Simulation summary

PBEsol on r²SCAN geometries gives the model's 3 W atoms bonded to seven W and two O in the electrode in a stack of W(110)–amorphous SiO2–W(110) junction with O added at an areal density of 1.8 nm⁻² (remark: atoms' shifts narrowly missed their lab check; one small model of the interface; the stack has a lower, rebuilt form) a mean W 4f XPS binding-energy shift (initial-state approximation, referenced to the mean line position inside the electrode) of 0.34 eV, a min. initial-state W 4f BE shift vs. the mean BE inside the electrode of 0.23 eV and a highest W 4f binding energy shift in the initial-state approximation, relative to the average binding energy in the electrode interior of 0.49 eV.

PBEsol on r²SCAN geometries predicts that the model's 2 W atoms bonded to nine W and one O in the electrode in a stack of W(110)–amorphous HfO2–W(110) junction with O added at an areal density of 6.2 nm⁻² (remark: atoms' shifts narrowly missed their lab check; one small model of the interface; the stack has a lower, rebuilt form) has a mean W 4f XPS binding-energy shift (initial-state approximation, referenced to the mean line position inside the electrode) of -0.02 eV, a min. initial-state W 4f BE shift vs. the mean BE inside the electrode of -0.20 eV and a highest W 4f binding energy shift in the initial-state approximation, relative to the average binding energy in the electrode interior of 0.17 eV.

PBEsol on r²SCAN geometries gives the model's 5 W atoms bonded to eight W and two O in the electrode in a stack of W(001)/Hf0.5Zr0.5O2 (orthorhombic)/W(001) + 6.0 O/nm² (remark: atoms' shifts narrowly missed their lab check; one small model of the interface; the stack has a lower, rebuilt form) a mean W 4f XPS binding-energy shift (initial-state approximation, referenced to the mean line position inside the electrode) of 0.54 eV, a min. initial-state W 4f BE shift vs. the mean BE inside the electrode of 0.44 eV and a highest W 4f binding energy shift in the initial-state approximation, relative to the average binding energy in the electrode interior of 0.59 eV.